Computed values

L10 FeNi, (101) face, 6.2-Å-thick slab; DFT (LDA) (remark: doubtful: it includes the strain energy of another functional's geometry); surface formation energy 2.70 J/m2
In3AsSb2 (space group I-4m2), (100) surface, 4.5 Å film; DFT-r2SCAN; electron affinity (EA) 3.88 eV
SnSi2 (space group P3m1), Al substituting for Si (site 6 of 8), 1 in 32; DFT-PBEsol (remark: doubtful); substitution energy E_sub 0.15 eV
cotunnite (lead(II) chloride) (space group No. 62), neutral chlorine-site vacancy (3-fold site), 24-atom supercell; r2SCAN+rVV10; total magnetic moment per cell 1 μ_B; largest atomic spin magnetic moment 0.182 μ_B
B20 rhodium silicide (space group No. 198); optB88-vdW; theoretical ε(lowest unoccupied) − ε(highest occupied) 0.000 eV
HfZrS3Te (space group P3m1), Ta substituting for Hf, 1 in 4; vdW-DF (remark: doubtful); electronic density of states near the Fermi level (within about 0.4 eV) 0.296 states/eV per atom
lithium aluminum disulfide (space group No. 156), (11-20) face, 11.3-Å-thick slab; revPBE; electron affinity (EA) 3.52 eV
ordered Sc0.5Al0.5N (space group No. 33), neutral aluminum-site vacancy, 32-atom supercell; r2SCAN+rVV10; theoretical width of the largest electronic gap close to E_F 1.970 eV; theoretical ε(lowest unoccupied) − ε(highest occupied) 0.599 eV